Relaxed structures from a DFT study of interstitial C near the interface of SiO2 on 4H-SiC(1-100)

They can include metastable forms and reference structures, such as a clean host or a free molecule. Learned potentials proposed many of the starting structures, and made any amorphous part.

A periodic cell (C81H4O69Si112, charge -4), relaxed in r2SCAN:
266
Lattice="12.3112 0 0 0 10.0772 0 -0.1149 0.7693 25.09" pbc="T T T"
Si 4.486 5.292 0.226
Si 7.563 5.268 0.191
C 1.415 7.18 0.229
C 4.536 7.187 0.232
H 2.984 10.021 0.196
Si 10.66 5.157 0.326
Si 1.416 5.291 0.311
C 10.596 7.048 0.301
C 7.589 7.046 0.404
Si 2.968 2.788 1.142
C 9.092 4.549 1.134
C 6.015 4.57 1.063
Si 6.118 7.733 1.14
Si 12.167 7.757 1.131
Si 6.036 2.699 1.152
Si 9.117 2.712 1.231
Si 12.221 2.66 1.168
C 12.227 4.549 1.165
C 2.963 4.677 1.201
Si 9.052 7.724 1.163
Si 2.988 7.76 1.151
C 2.975 9.631 1.223
C 6.099 9.644 1.217
C 9.128 9.647 1.209
C 12.163 9.639 1.198
C 1.458 2.092 2.041
C 4.485 2.102 2.028
Si 1.427 0.194 2.053
Si 4.531 0.199 2.052
Si 7.602 0.19 2.114
Si 10.65 0.181 2.111
C 7.57 2.091 2.087
C 10.677 2.084 2.087
Si 6.045 5.234 2.886
Si 9.114 5.234 2.91
Si 12.209 5.208 2.944
C 2.975 7.142 2.944
C 12.204 7.108 2.918
Si 2.975 5.256 2.965
C 6.036 7.126 2.956
C 9.15 7.124 2.973
Si 1.442 2.713 3.832
Si 4.5 2.716 3.82
Si 7.582 2.717 3.841
Si 10.675 2.713 3.849
C 4.515 4.604 3.824
C 7.58 4.602 3.812
C 10.662 4.598 3.826
Si 1.434 7.749 3.824
Si 7.597 7.732 3.833
Si 10.675 7.735 3.843
Si 4.521 7.754 3.836
C 1.43 9.639 3.835
C 4.52 9.646 3.838
C 1.437 4.602 3.852
C 7.604 9.628 3.873
C 10.676 9.627 3.872
Si 2.978 0.189 4.723
Si 6.058 0.19 4.729
Si 9.14 0.184 4.75
Si 12.214 0.19 4.741
C 2.97 2.086 4.723
C 6.041 2.086 4.714
C 9.129 2.083 4.729
C 12.216 2.087 4.729
Si 1.442 5.23 5.633
Si 4.524 5.229 5.603
Si 7.6 5.232 5.597
Si 10.679 5.226 5.606
C 1.45 7.125 5.615
C 4.527 7.126 5.619
C 7.614 7.122 5.616
C 10.7 7.119 5.626
Si 2.972 2.711 6.501
Si 6.049 2.709 6.483
Si 9.141 2.711 6.498
Si 12.214 2.711 6.506
C 2.988 4.6 6.513
C 6.06 4.595 6.482
C 9.143 4.599 6.492
C 12.21 4.598 6.515
Si 2.995 7.747 6.513
Si 6.08 7.749 6.498
Si 9.156 7.746 6.506
Si 12.231 7.747 6.523
C 2.984 9.637 6.503
C 6.07 9.637 6.503
C 9.156 9.634 6.52
C 12.226 9.636 6.516
C 1.433 2.087 7.397
C 4.513 2.085 7.368
C 7.594 2.083 7.37
C 10.676 2.09 7.397
Si 1.45 10.267 7.407
Si 4.527 10.265 7.383
Si 7.615 10.263 7.39
Si 10.694 10.268 7.411
Si 6.075 5.23 8.25
Si 3.002 5.228 8.301
Si 9.163 5.231 8.271
Si 12.224 5.231 8.298
C 3.023 7.12 8.296
C 6.106 7.118 8.265
C 9.176 7.121 8.284
C 12.241 7.122 8.306
Si 4.515 2.711 9.132
Si 7.602 2.709 9.14
C 7.611 4.596 9.113
C 4.549 9.62 9.146
Si 1.432 2.705 9.19
Si 10.686 2.712 9.178
C 1.446 4.592 9.173
C 4.563 4.601 9.188
C 10.683 4.606 9.218
Si 1.48 7.748 9.18
Si 4.588 7.74 9.168
Si 10.701 7.748 9.196
Si 7.638 7.753 9.163
C 1.462 9.633 9.183
C 7.637 9.636 9.163
C 10.715 9.632 9.19
C 2.988 2.061 10
C 6.048 2.072 9.981
C 9.136 2.08 10.024
Si 6.083 10.263 10.016
C 12.199 2.089 10.075
Si 3.014 10.251 10.05
Si 9.18 10.276 10.059
Si 12.252 10.272 10.113
Si 1.462 5.214 10.948
Si 7.622 5.235 10.858
Si 4.623 5.225 11.005
Si 10.701 5.252 11.032
C 1.505 7.122 10.954
C 4.65 7.118 10.956
C 7.663 7.134 10.953
C 10.7 7.145 11.002
Si 2.948 2.727 11.725
Si 6.024 2.681 11.726
Si 9.175 2.679 11.793
C 3.029 4.617 11.78
C 9.103 4.56 11.781
Si 3.092 7.716 11.801
Si -0.042 7.753 11.832
C 3.063 9.582 11.813
C 6.114 9.678 11.787
Si 12.242 2.729 11.869
C 6.191 4.553 11.879
C 12.234 4.629 11.944
Si 6.159 7.808 11.854
Si 9.171 7.818 11.873
C -0.041 9.608 11.921
C 9.207 9.691 11.85
C 1.465 2.035 12.639
C 7.572 2.112 12.623
C 4.491 2.106 12.651
C 10.686 2.075 12.705
Si 1.545 10.232 12.724
Si 4.566 10.288 12.682
Si 7.633 10.331 12.67
Si 10.759 10.289 12.818
O 8.689 4.949 13.161
O 3.261 6.967 13.272
O 12.244 7.069 13.324
Si 7.151 4.439 13.529
Si 3.011 5.362 13.465
O 6.408 7.501 13.492
O 8.997 7.566 13.511
Si 0.09 5.465 13.629
H 10.691 2.49 13.72
O 7.319 2.829 13.884
C 1.253 2.258 14.09
H 4.638 9.821 14.085
O 1.584 5.229 14.206
O 1.898 9.574 14.199
O 7.624 9.734 14.197
Si 4.001 2.807 14.274
O 4.065 4.466 14.317
Si 7.694 8.108 14.344
O 10.867 9.811 14.396
O 2.481 2.384 14.725
O 6.632 5.067 14.888
O 11.416 5.156 14.877
O 4.865 2.308 15.532
Si 1.95 8.988 15.697
O 2.96 7.707 15.907
O 7.769 7.842 15.938
Si 11.323 9.409 15.901
O 0.404 8.571 16.005
Si 11.527 4.702 16.42
O 11.133 3.136 16.492
Si 6.347 5.203 16.467
O 5.349 6.476 16.552
O 10.142 8.566 16.592
O 2.504 10.12 16.743
O 11.551 0.613 16.849
Si 4.224 7.555 16.943
Si 4.533 2.909 16.998
O 3.207 3.833 17.079
O 0.704 4.892 17.077
O 7.823 5.248 17.067
O 4.844 9.075 17.089
Si 8.672 8.35 17.228
O 5.732 3.942 17.288
O 10.46 5.508 17.319
Si 11.854 2.048 17.44
O 1.118 2.378 17.628
Si 3.801 10.176 17.736
Si 1.76 3.861 17.769
O 4.4 1.596 17.933
O 8.05 9.689 17.919
Si 9.027 5.559 18.066
O 3.641 7.148 18.395
O 8.791 7.159 18.361
O 11.248 2.24 18.922
O 8.994 4.423 19.228
O 3.434 9.64 19.215
O 2.023 4.236 19.322
Si 8.298 10.222 19.476
O 9.907 9.861 19.566
O 8.129 1.808 19.7
Si 3.807 8.114 19.717
O 0.036 8.413 19.991
Si 8.702 3.239 20.341
O 5.284 8.034 20.255
O 7.309 9.401 20.428
Si 11.46 2.236 20.523
Si 11.126 9.391 20.528
O 2.575 7.665 20.671
Si 1.388 4.417 20.796
O 0.685 5.882 20.842
O 11.806 0.725 21.004
O 0.312 3.235 21.017
Si 0.999 7.479 20.95
O 10.069 2.801 21.106
O 6.943 6.478 21.225
Si 6.614 8.126 21.392
O 7.84 4.019 21.486
O 10.433 8.51 21.631
O 2.547 4.204 21.936
Si 7.841 5.522 22.178
O 9.341 6.2 22.262
O 0.705 7.939 22.474
O 7.951 8.369 22.504
O 5.499 8.252 22.635
Si 9.427 7.803 22.656
O 2.937 9.008 23.198
Si 2.742 4.535 23.509
Si 1.396 8.801 23.644
O 7.356 5.415 23.737
Si 4.491 8.884 23.67
O 0.705 10.296 23.698
O 4.071 5.446 23.796
O 4.937 10.473 23.768
O 7.595 0.861 23.901
O 10.431 0.861 23.888
O 1.422 5.416 23.895
H 10.643 5.466 24.024
O 10.311 8.164 23.994
Si 11.915 1.033 24.574
Si 6.127 1.08 24.608
Si 9.012 1.179 24.635
O 2.82 3.274 24.575
O 5.906 2.697 24.778
O 12.154 2.654 24.775
O 9.027 2.807 24.833

A periodic cell (C81H4O69Si112, charge -3, net moment 1 μB), relaxed in r2SCAN:
266
Lattice="12.3112 0 0 0 10.0772 0 -0.1149 0.7693 25.09" pbc="T T T"
Si 7.627 5.173 0.207
Si 4.527 5.269 0.189
C 7.765 7.059 0.217
C 1.495 7.176 0.244
C 4.613 7.187 0.16
H 3.028 10.029 0.18
Si 1.472 5.285 0.337
Si 10.74 5.127 0.362
C 10.752 7.024 0.382
C 6.066 4.569 1.043
Si 6.082 2.693 1.15
Si 3.021 2.782 1.14
C 9.148 4.534 1.132
Si 3.062 7.758 1.143
Si 6.175 7.765 1.066
Si 12.279 2.645 1.174
Si 9.178 2.698 1.248
C 12.292 4.526 1.179
C 3.03 4.67 1.185
Si 9.216 7.748 1.207
Si 12.284 7.752 1.202
C 3.037 9.628 1.202
C 9.186 9.647 1.19
C 12.227 9.629 1.202
C 6.162 9.65 1.167
Si 4.585 0.202 2.039
C 1.515 2.085 2.043
C 4.539 2.099 2.017
Si 1.492 0.193 2.058
Si 7.655 0.19 2.106
Si 10.716 0.181 2.115
C 7.617 2.087 2.082
C 10.731 2.074 2.088
Si 6.125 5.227 2.864
Si 9.162 5.212 2.914
C 3.06 7.135 2.92
C 6.154 7.121 2.854
C 12.294 7.098 2.95
Si 12.287 5.201 2.957
Si 3.039 5.251 2.953
C 9.217 7.105 2.952
Si 1.5 2.711 3.842
Si 4.554 2.713 3.816
C 1.509 4.595 3.846
C 4.586 4.604 3.806
C 7.634 4.593 3.805
C 10.722 4.593 3.823
Si 1.519 7.745 3.835
Si 7.668 7.734 3.814
Si 10.754 7.731 3.846
Si 4.605 7.757 3.792
C 1.494 9.633 3.829
C 4.586 9.641 3.811
Si 7.633 2.713 3.855
Si 10.724 2.707 3.853
C 7.66 9.622 3.853
C 10.731 9.618 3.864
Si 3.042 0.186 4.709
Si 6.112 0.188 4.718
Si 9.195 0.184 4.742
Si 12.272 0.185 4.733
C 3.027 2.079 4.714
C 6.085 2.078 4.705
C 9.178 2.077 4.722
C 12.262 2.082 4.722
Si 1.501 5.211 5.626
Si 4.585 5.227 5.594
Si 7.651 5.21 5.591
Si 10.736 5.224 5.611
C 1.517 7.112 5.612
C 4.601 7.121 5.574
C 7.671 7.11 5.588
C 10.751 7.114 5.614
Si 3.017 2.711 6.485
Si 6.102 2.709 6.475
Si 9.176 2.71 6.489
Si 12.265 2.71 6.497
C 3.05 4.598 6.505
C 6.111 4.592 6.476
C 9.198 4.595 6.488
C 12.264 4.595 6.511
Si -0.027 7.741 6.507
Si 3.062 7.741 6.487
Si 6.136 7.745 6.475
Si 9.206 7.742 6.492
C 3.042 9.63 6.487
C 6.122 9.633 6.487
C 9.202 9.63 6.509
C 12.277 9.63 6.505
C 1.481 2.08 7.382
C 4.559 2.082 7.357
C 7.636 2.078 7.367
C 10.718 2.088 7.386
Si 1.501 10.264 7.388
Si 4.578 10.264 7.367
Si 7.66 10.263 7.38
Si 10.739 10.267 7.397
Si 6.11 5.226 8.24
C 6.146 7.118 8.247
Si 3.055 5.226 8.288
Si 9.21 5.231 8.263
Si 12.258 5.225 8.29
C -0.031 7.118 8.293
C 3.067 7.12 8.275
C 9.211 7.121 8.27
Si 4.557 2.708 9.121
Si 7.638 2.708 9.131
C 7.65 4.597 9.106
Si 4.624 7.738 9.147
C 4.591 9.621 9.133
Si 1.471 2.697 9.159
Si 10.723 2.712 9.167
C 1.489 4.59 9.164
C 4.602 4.595 9.184
C 10.719 4.602 9.217
Si 1.518 7.747 9.162
Si 10.733 7.747 9.183
Si 7.675 7.751 9.153
C 1.502 9.631 9.168
C 7.673 9.633 9.156
C 10.749 9.632 9.176
C 3.024 2.061 9.992
C 6.086 2.071 9.978
C 9.171 2.08 10.017
Si 3.055 10.244 10.028
Si 6.121 10.264 10.007
Si 9.211 10.274 10.047
C 12.243 2.091 10.061
Si -0.032 10.27 10.084
Si 1.489 5.227 10.932
Si 7.648 5.236 10.851
C 1.529 7.124 10.94
C 4.673 7.114 10.937
C 7.685 7.135 10.945
Si 4.645 5.216 10.993
Si 10.724 5.249 11.024
C 10.719 7.141 10.994
Si 2.981 2.71 11.731
Si 6.049 2.68 11.723
Si 9.197 2.683 11.787
C 3.041 4.603 11.774
C 9.12 4.564 11.786
Si -0.022 7.748 11.819
Si 3.118 7.713 11.779
Si 6.178 7.804 11.839
C 3.084 9.58 11.796
C 6.135 9.677 11.783
C 9.225 9.689 11.84
Si -0.051 2.726 11.863
C -0.045 4.629 11.929
C 6.212 4.554 11.872
Si 9.189 7.815 11.868
C -0.026 9.607 11.889
C 1.481 2.032 12.628
C 7.596 2.115 12.622
C 4.518 2.104 12.658
C 10.709 2.075 12.691
Si 1.555 10.242 12.67
Si 4.585 10.287 12.676
Si 7.653 10.332 12.664
Si 10.771 10.289 12.79
O 8.7 4.951 13.167
O 3.302 6.958 13.244
O -0.053 7.064 13.312
Si 7.159 4.441 13.525
Si 3.027 5.36 13.458
O 6.412 7.497 13.482
O 9.003 7.568 13.512
Si 0.117 5.456 13.621
H 10.723 2.482 13.71
O 7.332 2.831 13.885
C 1.234 2.373 14.082
H 4.63 9.811 14.079
O 1.609 5.266 14.216
O 1.796 9.61 14.161
O 7.634 9.736 14.193
Si 3.999 2.808 14.279
O 4.083 4.47 14.316
Si 7.692 8.109 14.331
O 10.84 9.806 14.371
O 2.489 2.404 14.731
O 6.611 5.066 14.884
O 11.419 5.15 14.857
O 4.842 2.309 15.558
Si 1.853 9 15.633
O 2.895 7.74 15.77
O 7.718 7.849 15.935
Si 11.26 9.431 15.886
O 0.324 8.558 15.992
Si 11.485 4.721 16.404
Si 6.266 5.198 16.447
O 11.069 3.165 16.545
O 5.243 6.462 16.547
O 10.04 8.685 16.634
O 2.412 10.129 16.681
O 11.553 0.644 16.799
Si 4.093 7.539 16.853
Si 4.467 2.906 17.011
O 3.147 3.836 17.143
O 0.648 4.92 17.093
O 7.724 5.286 17.082
O 4.729 9.038 17.12
Si 8.577 8.375 17.239
O 5.665 3.946 17.3
O 10.39 5.553 17.26
Si 11.797 2.055 17.458
O 1.046 2.411 17.703
Si 3.682 10.177 17.69
Si 1.69 3.894 17.809
O 4.319 1.573 17.935
Si 8.969 5.577 18.024
O 7.839 9.659 17.971
O 3.329 7.117 18.23
O 8.729 7.174 18.363
O 11.146 2.132 18.938
O 8.947 4.397 19.16
O 3.22 9.631 19.154
O 1.905 4.302 19.367
Si 3.385 8.059 19.547
Si 8.074 10.225 19.506
O 9.649 9.83 19.636
O 7.938 1.812 19.777
O 4.867 7.842 20.139
Si 8.612 3.275 20.316
O 11.752 8.186 20.327
Si 11.346 2.172 20.536
O 2.138 7.657 20.467
O 7.07 9.342 20.487
Si 10.728 9.392 20.756
Si 1.273 4.349 20.851
O 0.254 3.104 21.023
O 0.459 5.756 20.999
O 11.59 0.658 21.074
O 9.962 2.807 21.085
Si 0.664 7.366 21.056
Si 6.151 8.097 21.085
O 6.952 6.689 21.232
O 7.817 4.193 21.427
O 2.475 4.165 21.947
O 9.732 8.965 21.939
Si 7.816 5.66 22.172
O 9.26 6.434 22.33
O 5.502 8.356 22.533
O 0.646 7.895 22.565
Si 9.401 7.892 23.077
O 2.942 8.966 23.121
Si 2.741 4.519 23.511
Si 4.481 8.926 23.635
O 4.085 5.437 23.749
O 7.309 5.476 23.704
Si 1.412 8.785 23.666
O 0.756 10.293 23.689
O 4.963 10.498 23.739
O 7.639 0.902 23.863
O 10.482 0.863 23.896
O 1.444 5.421 23.91
O 8.021 8.259 23.884
H 10.675 5.503 24.032
O 10.682 8.113 24.049
Si 11.971 1.024 24.584
Si 6.166 1.113 24.575
Si 9.06 1.198 24.623
O 2.853 3.262 24.569
O -0.102 2.643 24.776
O 5.949 2.722 24.754
O 9.067 2.819 24.831

A periodic cell (C81H4O69Si112), relaxed in r2SCAN:
266
Lattice="12.3112 0 0 0 10.0772 0 -0.1149 0.7693 25.09" pbc="T T T"
Si 7.647 5.181 0.197
Si 4.556 5.294 0.173
C 7.783 7.085 0.214
C 1.521 7.206 0.242
C 4.633 7.209 0.159
H 3.068 10.05 0.176
Si 10.781 5.163 0.349
Si 1.508 5.317 0.32
C 10.768 7.055 0.367
Si 6.127 2.71 1.139
Si 3.057 2.803 1.128
C 6.1 4.593 1.06
C 9.184 4.56 1.128
Si 3.087 7.784 1.134
Si 6.191 7.79 1.061
Si 0.015 2.674 1.162
Si 9.217 2.717 1.225
C 0.019 4.559 1.179
C 3.064 4.697 1.187
Si -0.002 7.783 1.18
Si 9.243 7.778 1.198
C 3.075 9.652 1.2
C 6.199 9.674 1.162
C 9.225 9.673 1.178
C 12.266 9.662 1.193
Si 1.531 0.216 2.043
Si 4.625 0.224 2.025
C 1.558 2.109 2.034
C 4.583 2.122 2.007
Si 7.698 0.21 2.09
Si 10.755 0.208 2.096
C 7.667 2.106 2.067
C 10.774 2.103 2.072
Si 0.004 5.224 2.95
Si 6.141 5.238 2.879
Si 9.214 5.234 2.915
Si 3.078 5.272 2.95
C 0.006 7.125 2.941
C 6.18 7.137 2.859
C 9.241 7.13 2.949
C 3.086 7.16 2.922
Si 1.546 2.729 3.818
Si 4.605 2.731 3.799
Si 7.687 2.728 3.828
Si 10.775 2.726 3.834
C 1.544 4.619 3.842
C 4.618 4.622 3.808
C 7.679 4.616 3.801
C 10.761 4.614 3.816
Si 1.545 7.77 3.825
Si 4.636 7.775 3.787
Si 7.699 7.758 3.813
Si 10.781 7.755 3.837
C 7.704 9.646 3.847
C 1.533 9.658 3.823
C 4.629 9.663 3.807
C 10.771 9.644 3.854
Si 0.003 0.207 4.724
Si 3.081 0.207 4.7
Si 6.16 0.209 4.707
Si 9.24 0.204 4.736
C 0.003 2.105 4.71
C 3.077 2.103 4.699
C 6.149 2.103 4.689
C 9.236 2.102 4.719
Si 1.539 5.25 5.616
Si 4.623 5.25 5.584
Si 7.696 5.249 5.584
Si 10.771 5.249 5.595
C 1.545 7.144 5.609
C 4.632 7.147 5.575
C 7.705 7.141 5.59
C 10.783 7.139 5.61
Si -0.002 2.731 6.484
Si 3.078 2.728 6.47
Si 6.164 2.727 6.455
Si 9.248 2.729 6.495
C -0.01 4.62 6.496
C 3.086 4.619 6.494
C 6.158 4.615 6.461
C 9.241 4.618 6.482
Si 0.004 7.766 6.506
Si 3.091 7.766 6.485
Si 6.17 7.768 6.473
Si 9.246 7.767 6.492
C 0.005 9.654 6.501
C 3.08 9.655 6.482
C 6.17 9.655 6.479
C 9.253 9.655 6.507
C 4.628 2.101 7.319
C 1.529 2.103 7.354
C 7.703 2.103 7.353
C 10.79 2.113 7.405
Si 1.54 10.286 7.381
Si 4.627 10.283 7.351
Si 7.711 10.287 7.372
Si 10.79 10.291 7.406
Si 6.162 5.248 8.229
C 6.182 7.14 8.242
Si 3.088 5.248 8.28
Si -0.016 5.252 8.279
Si 9.247 5.253 8.263
C -0.002 7.144 8.294
C 3.093 7.142 8.273
C 9.252 7.146 8.27
Si 1.521 2.723 9.121
Si 4.64 2.729 9.068
Si 7.708 2.73 9.122
C 1.52 4.615 9.144
C 7.696 4.618 9.095
Si 4.657 7.757 9.137
Si 7.716 7.772 9.15
C 4.637 9.64 9.117
C 7.725 9.656 9.143
Si 10.799 2.738 9.201
C 4.648 4.617 9.157
C 10.765 4.631 9.213
Si 1.546 7.77 9.166
Si 10.77 7.775 9.195
C 1.536 9.654 9.167
C 10.802 9.665 9.191
C 3.093 2.067 9.879
C 6.154 2.093 9.954
C 9.241 2.102 10.027
Si 3.102 10.249 10.005
Si 6.173 10.288 9.986
C 0.038 2.129 10.132
Si 0.02 10.303 10.115
Si 9.258 10.296 10.057
Si 7.688 5.255 10.841
Si 1.51 5.265 10.91
C 4.697 7.138 10.92
C 7.72 7.153 10.932
Si 4.688 5.247 10.967
Si 10.76 5.279 11.02
C 1.548 7.155 10.953
C 10.753 7.181 11.008
Si 3.096 2.72 11.562
Si 6.125 2.692 11.712
C 3.071 4.617 11.701
C 6.191 9.693 11.747
Si 9.274 2.708 11.798
C 6.244 4.567 11.847
C 9.162 4.584 11.776
Si 3.149 7.719 11.783
Si 0.005 7.802 11.846
Si 6.206 7.821 11.81
C 3.124 9.591 11.789
C -0.01 4.667 11.933
Si 9.206 7.838 11.889
C 0.037 9.679 11.936
C 9.264 9.716 11.851
Si 0.1 2.772 11.976
C 4.571 2.092 12.55
C 7.667 2.134 12.634
Si 4.649 10.288 12.628
C 1.798 2.118 12.732
C 10.809 2.116 12.73
Si 1.662 10.276 12.733
Si 7.69 10.344 12.679
Si 10.789 10.32 12.833
O 8.73 4.965 13.147
O 3.327 6.925 13.236
O 12.21 7.118 13.341
Si 2.971 5.343 13.412
O 6.373 7.503 13.435
Si 7.184 4.462 13.505
O 8.965 7.575 13.517
Si 0.054 5.516 13.628
H 10.69 2.517 13.745
Si 3.49 2.677 13.921
O 7.353 2.855 13.884
H 4.687 9.847 14.038
O 1.55 5.274 14.164
O 1.805 9.568 14.194
O 7.608 9.725 14.191
O 3.831 4.263 14.278
Si 7.629 8.092 14.328
O 10.725 9.867 14.415
O 11.37 5.043 14.821
O 6.639 5.149 14.828
O 0.413 1.556 15.092
C 0.888 2.578 15.156
O 3.584 1.971 15.355
Si 1.678 8.909 15.66
O 2.63 7.593 15.79
O 7.537 7.785 15.914
Si 11.058 9.414 15.945
O 0.126 8.557 15.954
Si 5.989 5.037 16.299
Si 11.205 4.646 16.39
O 4.927 6.259 16.402
O 10.861 3.064 16.538
O 5.321 3.593 16.596
O 9.855 8.564 16.582
Si 3.971 2.743 16.75
Si 3.881 7.401 16.818
O 2.19 9.986 16.768
O 11.25 0.552 17
O 9.93 5.408 17.015
O 4.545 8.902 17.004
O 2.827 3.804 17.168
O 0.295 4.888 17.214
Si 8.398 8.293 17.23
O 7.212 5.095 17.328
Si 11.514 2.006 17.583
Si 3.55 10.048 17.656
O 4.139 1.476 17.752
O 0.773 2.376 17.81
Si 1.393 3.882 17.898
Si 8.629 5.449 17.992
O 7.724 9.605 17.962
O 3.23 7.021 18.256
O 8.492 7.06 18.313
O 10.889 2.211 19.044
O 8.816 4.326 19.166
O 3.221 9.546 19.162
O 1.697 4.308 19.42
Si 7.988 10.179 19.494
Si 3.328 7.973 19.567
O 9.564 9.766 19.606
O 7.855 1.758 19.796
O 4.802 7.728 20.167
Si 8.497 3.224 20.351
O 11.68 8.17 20.363
O 2.066 7.609 20.484
O 6.987 9.298 20.469
Si 11.197 2.184 20.635
Si 10.64 9.375 20.745
Si 1.142 4.343 20.934
O 11.485 0.649 21.075
O 0.116 3.103 21.123
O 0.355 5.756 21.119
Si 0.595 7.36 21.095
Si 6.099 8.049 21.072
O 9.811 2.787 21.209
O 6.933 6.668 21.245
O 7.714 4.172 21.453
O 9.637 8.972 21.938
O 2.413 4.145 21.958
Si 7.786 5.639 22.174
O 9.233 6.414 22.36
O 5.497 8.338 22.536
O 0.62 7.935 22.591
Si 9.365 7.887 23.069
O 2.957 8.982 23.115
Si 2.755 4.522 23.496
Si 4.494 8.943 23.62
O 7.308 5.478 23.728
Si 1.429 8.818 23.652
O 0.803 10.337 23.69
O 4.994 10.507 23.739
O 4.11 5.432 23.752
O 7.674 0.916 23.859
O 10.525 0.89 23.889
O 1.477 5.446 23.911
O 7.995 8.248 23.907
H 10.729 5.51 24.031
O 10.648 8.139 24.036
Si 6.199 1.133 24.556
Si 12.012 1.064 24.567
Si 9.099 1.225 24.599
O 2.878 3.277 24.572
O 5.986 2.743 24.749
O -0.066 2.683 24.768
O 9.109 2.847 24.812
